Simulation summary

Within r2SCAN meta-GGA, SrPdCd4 [P-6m2] (on the lattice of SrPdAg4) is found to have a resistivity ρ at 300 K of 15.4 micro-ohm cm.
LaPt2PdSi2 [P-3m1] was studied in r2SCAN meta-GGA, where its resistivity ρ at 300 K equals 19.7 micro-ohm cm.
Within DFT (PBEsol), Ta₂AlB [P6₃/mmc] is found to have a resistivity ρ at 300 K of 12.0 micro-ohm cm.
ZrTa₃Ge₂ [Fmm2] was studied in DFT (PBEsol), where its resistivity ρ at 300 K equals 37.1 micro-ohm cm.
W₄VC₅ [P-6m2] was studied in r2SCAN meta-GGA, where its resistivity ρ at 300 K equals 36.9 micro-ohm cm.
ZrTaC2 [R-3m] was studied in r2SCAN meta-GGA, where its resistivity ρ at 300 K equals 17.7 micro-ohm cm.
hexagonal Ni₂P was studied in DFT (PBEsol), where its resistivity ρ at 300 K equals 37.1 micro-ohm cm. When it is measured, the resistivity is 32 μΩ cm (293 K).
Within DFT (PBEsol), HfZrAuAg [P4mm] is found to have a resistivity ρ at 300 K of 15.5 micro-ohm cm.